DFT results

formula & case & theory & remark & result \\
\hline
amorphous SiO$_2$ (4.1 F nm⁻²) & ligand transfer F* + SiCl2(CH3)2 → Cl* + SiFCl(CH3)2, which hands Cl to a top Si atom (originally bonded to 3 O and 1 F), cell area 1.45 nm² & transition-state theory on rev-vdW-DF2//r2SCAN+rVV10 & r2SCAN+rVV10 missed its lab check on barriers; one patch of a glass that a learned potential made & log10 of the rate of crossing the barrier in s⁻¹ (from the gas at 1 Torr, per free site, 150 °C) -16.5; log10 of the rate of crossing the barrier in s⁻¹ (from the gas at 1 Torr, per free site, 250 °C) -13.3; log10 of the rate of crossing the barrier in s⁻¹ (from the gas at 1 Torr, per free site, 350 °C) -11.1; log10 of the rate constant of crossing the barrier in s⁻¹ (from the adsorbed state, 150 °C) -9.6; log10 of the rate constant of crossing the barrier in s⁻¹ (from the adsorbed state, 250 °C) -5.5; log10 of the rate constant of crossing the barrier in s⁻¹ (from the adsorbed state, 350 °C) -2.8 \\
clean Si(100)-p(2×2) with buckled dimers & etch step SF6(g) → 3 F (each on 1 Si) + SF3 (on 1 Si) (SF6 breaking its S-F bond), cell area 1.18 nm² & transition-state theory on r2SCAN+rVV10 & not checked against measurements & log10 of the rate of crossing the barrier in s⁻¹ (from the gas at 1 Torr, per free site, 25 °C) 0.1; log10 of the rate of crossing the barrier in s⁻¹ (from the gas at 1 Torr, per free site, 250 °C) 1.4; log10 of the rate of crossing the barrier in s⁻¹ (from the gas at 1 Torr, per free site, 600 °C) 2.3; log10 of the rate constant of crossing the barrier in s⁻¹ (from the adsorbed state, 25 °C) 6.6; log10 of the rate constant of crossing the barrier in s⁻¹ (from the adsorbed state, 250 °C) 9.3; log10 of the rate constant of crossing the barrier in s⁻¹ (from the adsorbed state, 600 °C) 10.8 \\